The (100) surface of Ge5Nb12SiTe24 (P-1) was studied in r2SCAN+rVV10, where its surface energy equals 0.17 J/m^2.

Within r2SCAN, the (110) surface plane of Ta3AuBi12O28 (P1) (remark: perhaps lowered by a distortion) is found to have a surface energy of 0.62 J/m^2.